Simulation summary

With r2SCAN, we obtain for Sb_{La} in hexagonal La2O3 (space group P-3m1) (charge 0, atom: O with 1 Sb at 2.05 Å and 3 La at 2.43 Å, 2.1 Å from the defect) a net Bader charge on O in the ground state of -1.36 e and a change in O Bader charge relative to the perfect crystal of 0.00 e.
With HSE06, we obtain for H_{i}-V_{Si} in 4H-SiC (4H, charge state 0, S = 3/2, hexagonal Si site, approximately C_3v symmetry) (remark: a state with opposed spins is lower; not HSE06's ground state) a total spin population on the C atoms of 2.75 electrons, a total spin population on the H atoms of 0.10 electrons and a total spin population on the Si atoms of 0.15 electrons.
With r2SCAN, we obtain for interstitial Sr in amorphous Al2O3 (charge q = +2, average of all cells) (remark: a learned potential made the glass) a Bader charge of Sr at the start of migration of 1.63 e, a net magnetic moment (spin) before the hop of 0 μ_B, a nearest-neighbour distance of Sr in the initial state of migration of 2.35 angstrom and an E_strain of the glass (initial state of migration) of 2.38 eV.
Calculations on an O atom (neighbours In at 2.06 Å (which has 5 O), In at 2.07 Å (5 O), In at 2.09 Å (5 O); 2.73 Å from the defect) at interstitial H (charge -1; as H on metal; nearest metals Zn at 1.6 Å, In at 2.3 Å, In at 2.6 Å, Ga at 3.4 Å and In at 3.6 Å) in amorphous InGaZnO_x (In/Ga/Zn molar ratio 2/2/1) with HSE06 on r2SCAN geometries (remark: such values missed their lab check; a learned potential made the glass; usually not the lowest form at this charge) yield a ¹⁷O QCC (C_Q) of 6.42 MHz and a quadrupole asymmetry parameter η of 0.24.
With HSE06-D3(BJ)//r2SCAN+rVV10 with a ωB97M-V cluster correction, we obtain for the etch step (*O)SiF3 + Cl2(g) → *OCl + SiClF3(g) (Cl2 breaking the last Si-O back bond; once the site has reacted with 1 HF) on α-quartz SiO2(0001) with 9.7 geminal silanols per nm² (1.44 nm² cell) (remark: r2SCAN+rVV10 missed its lab check on barriers; a lower path may exist) a forward barrier from the adsorbed state of 3.65 eV, a transition state energy E_TS referenced to the free reactants of 3.45 eV, an energy barrier for the back reaction from the adsorbed product complex of 2.29 eV and an overall reaction barrier, taken as the greatest climb from any state to a later one on the energy profile including desorption of 3.65 eV.
With PBEsol on r2SCAN+rVV10 geometries, we obtain for a free-standing (101) slab of tetragonal (P42/nmc) HfO2 with 6 cation layers (indexed on a 3.6 × 3.6 × 5.2 Å cell, 1×2 cell, bare, doped with 1 Si for Hf per 89 Å² cell, dopants in the middle layers) (remark: not checked against measurements) a silicon doping energy ΔE for film + SiO2 (α-cristobalite) → doped film + HfO2 (monoclinic) of 0.729 eV per Si and an unsigned change in vacuum-level step relative to the undoped film of 0.00 eV.
With r2SCAN+rVV10, we obtain for the band of the umbrella of NH3 bonded to Al (3 modes per cell) on NH2/NH3-terminated AlN(0001) (3:1 ratio, all surface Al atoms capped) (in-plane cell area of 1.0 nm²) (remark: the slab has an unscreened polarization field) a min. harmonic freq. in the band of 1268 cm-1, a highest harmonic frequency in the band of 1274 cm-1, a harmonic wavenumber ν̃ probed by a surface-normal electric field of 1274 cm-1 and a harmonic vibrational wavenumber for polarisation in the surface plane of 1269 cm-1.
Calculations on atomic N coadsorbed with 9.8 preadsorbed CH per nm² on Ru(0001) (in-plane cell area 1.02 nm²) with rev-vdW-DF2 (remark: this method missed its lab check on clean surfaces) yield a formation energy referenced to gas-phase NH3 and H2 of 0.36 eV and an adsorption energy difference from the bare surface (positive if weaker) of 0.73 eV.